With r2SCAN+rVV10, we obtain for a surface O atom (bonded to Ga, Zn and In, and to Al of the adsorbate; 1.9 Å below the adsorbate-free surface's top heavy atom) beside reacted AlMe3 (split into C2H6Al (on O and Zn) and CH3 (on In)) on clean a-InGaZnO4 slab (0.86 nm⁻² coverage) (remark: one small patch, and a learned potential made the glass; other products may be lower) a bond length O-Ga of 1.90 Å, a bond length O-Zn of 2.03 Å, a bond length O-In of 2.32 Å and a bond length O-Al (to the adsorbate) of 1.81 Å.